According to HSE06 on r2SCAN geometries, a Zn atom (bonded to 4 O; 2.94 Å from the defect) at interstitial H (charge -1; as H on metal; nearest metals Zn at 1.7 Å, Ga at 1.7 Å, Zn at 2.8 Å, Zn at 2.9 Å and Ga at 3.1 Å) in amorphous In-Ga-Zn-O (In:Ga:Zn = 5:1:3) (remark: such values missed their lab check; a learned potential made the glass; usually not the lowest form at this charge; includes a lasting rearrangement of the glass) has a quadrupole coupling C_Q of ⁶⁷Zn of -24.0 MHz.

According to rev-vdW-DF2, atomic H adsorbed on Si-terminated CoSi2(111) precovered with 2.0 Co(Cp) per nm² (periodic surface cell of 1.49 square nanometres) has a net Bader charge on the adsorbate of -0.41 e, a work function change on adsorption of -0.04 eV and a highest harmonic wavenumber of the adsorbate of 1567 cm-1.

According to rev-vdW-DF2, adsorbed Si2H6 on the Ni-terminated (100) surface of δ-Ni2Si (axis convention b < a < c) (remark: this method missed its lab check) has an adsorption energy (negative if bound) of -3.00 eV and a formation energy (against SiH4(g) and H2(g)) of -2.89 eV.

According to RPBE on r2SCAN geometries, Co_i in titanium nitride (#225) (remark: not checked against measurements) has a solution energy (against bulk Co) of 5.77 eV.

According to r2SCAN with HSE06 band edges, Mo on Zr's site in Pb2ZrTiO6 (R3m) (remark: a charge may not be stable; such peaks were too low in GaN) has an emission peak if radiative (hole capture at charge +1) of 1.41 eV.

At the HSE06 ΔSCF on r2SCAN+rVV10 geometries level, a surface Al atom (bonded to 5 O; 1.4 Å below the adsorbate-free surface's top heavy atom) beside intact adsorbed BBr3 on hydroxylated α-Al2O3(0001), with 15.3 bridging OH per nm² (coverage 0.73 per nm²) (remark: its lab check passed, but had no case like this; its calibration, in a metal, may not carry over; a bond of the surface opens) shows a core-level Al 2p3/2 binding energy (from the vacuum level of the adsorbate-free surface, calibrated to one measured line) of 77.89 eV.

At the r2SCAN level, an O atom (bonded to 2 In, 1 Ga and 1 Zn; to 2 In and 1 Zn without the defect; 2.73 Å from the defect) at an O vacancy holding one H (charge +1; as H on metal; the missing O was bonded to 1 In, 1 Ga and 1 Zn; nearest metals Ga at 2.0 Å, Zn at 2.0 Å, In at 2.2 Å, In at 3.2 Å and In at 3.3 Å) in amorphous In-Ga-Zn-O (In:Ga:Zn = 4:2:3) (remark: such values missed their lab check; a learned potential made the glass; includes a lasting rearrangement of the glass) shows a quadrupole coupling C_Q of ¹⁷O of 3.48 MHz and a field-gradient asymmetry η of 0.63.

According to r2SCAN+rVV10//rev-vdW-DF2, the decomposition of adsorbed Ta(CH3C(CH2)CH3)F4 into adsorbed TaF4 and adsorbed CH3C(CH2)CH3 on the Al-terminated (110) surface of Al3Ta (remark: the same calculation in rev-vdW-DF2 missed its lab check; the barrier may be too low, as DFT didn't follow the whole path) has an activation barrier from the adsorbed reactant of 1.02 eV.

At the r2SCAN level, silicon (space group Fd-3m) with a substitutional indium concentration of 1.5×10²¹ atoms/cm³ (3.12 at.%) (periodic arrangement of neutral dopant atoms, cell size and shape as in the undoped r2SCAN bulk) (remark: not checked against measurements) shows a calculated change in the band gap from the dopants' lattice strain alone of 0.030 eV.

At the r2SCAN level, F bound to the Si vacancy in trimolybdenum silicide (#223) (F coordinated by 5 Mo, vacancy formation energy included, F from HF releasing H2, removed Si referenced to elemental Si) (remark: not checked against measurements) shows a solution energy (without zero-point energy) of 5.34 eV and a solution energy (with zero-point energy) of 5.27 eV.

According to binary-encounter-Bethe (BEB) theory on Hartree-Fock orbitals with an ωB97M-V threshold, gaseous InBr (name: indium monobromide) (remark: not checked against measurements) has an electron-impact ionization rate coefficient (Maxwellian electrons, kT = 2 eV) of 4.8e-16 m³/s, an electron-impact ionization rate coefficient (Maxwellian electrons, kT = 3 eV) of 3.3e-15 m³/s, an electron-impact ionization rate coefficient (Maxwellian electrons, kT = 5 eV) of 1.8e-14 m³/s and an electron-impact ionization rate coefficient (Maxwellian electrons, kT = 10 eV) of 7.6e-14 m³/s.

According to ωB97M-V/C-PCM//B3LYP-D4, Ge–Si bond cleavage in GeH(SiH3)F-SiH3 (a cluster model of SiGe) by HF in aqueous solution (associative attack at 1 molar etchant, with 3 more water molecules included explicitly) (remark: this method missed its lab check; in ωB97M-V/SMD it lies below a neighboring minimum, so is no barrier from that side) has a Gibbs energy of the first transition state relative to the separated reactants (Ge-F forms and 2 H transfers, 25 °C) of 47.5 kJ/mol.

At the optB88-vdW//rev-vdW-DF2 level, an adlayer of CoCp on Al/Co-terminated CoAl(110) (periodic surface cell of 1.6 square nanometres) (remark: not checked against measurements; the program warned about an electronic state) shows a mean formation energy per adsorbate (1.3 per nm², against Co(s), CH4(g) and H2(g)) of 4.87 eV, a mean formation energy per adsorbate (1.9 per nm², against Co(s), CH4(g) and H2(g)) of 4.87 eV, a mean formation energy per adsorbate (3.8 per nm², against Co(s), CH4(g) and H2(g)) of 5.28 eV and a mean formation energy per adsorbate (4.4 per nm², against Co(s), CH4(g) and H2(g)) of 5.55 eV.

At the RPBE//rev-vdW-DF2 level, the reaction of Ru(acac)3* with O* on Ru(10-15) to give Ru(CH3C(O)CHC(CH2)O)(acac)2* and OH* (acac: acetylacetonate) (remark: this method puts whole depositions too far uphill) shows a reaction energy (each species adsorbed separately) of 0.15 eV.

At the BEEF-vdW on rescaled rev-vdW-DF2 geometries level, TiAl(110) (γ phase, Al termination) with Br on one top-plane Al site (indices in the basis of the four-atom cell's lattice vectors) (remark: the same calculation in rev-vdW-DF2 missed its lab check on pure metals) shows a substitution energy (Br taken from gaseous HBr minus ½ H2, Al returned to solid Al) of -0.26 eV and a segregation energy (from the like site 5.5 Å deep, negative if this site is favored) of -3.08 eV.

At the B3LYP-D4/C-PCM level, the aqueous cleavage of the Zn-O bond of Zn(OH)(H2O)2-OGa(OH)2(H2O) (a cluster model of an oxide of In, Ga, Zn or Sn, such as IGZO or ITO) by oxalic acid (microsolvated by 3 extra waters, 1 mol/L etchant, metal binds the entering ligand first) (remark: this method missed its lab check; the metal has fewer neighbors than in many solids, so may react far more easily than its film; the metal may hold too few waters; ωB97M-V's barriers on metals are below measured ones; forms with a further bridge, which can be much lower, were left out) shows a Gibbs energy rise at 25 °C (between the two points that set ωB97M-V's barrier) of 27.4 kJ/mol.